At the PET-OMat-S (machine-learned potential) level, V$_{2}$Ni (No. 69) (+2% biaxial strain in (010), no Poisson relaxation) shows a lowest optical phonon at the zone centre (negative if imaginary) of 125.8 cm⁻¹.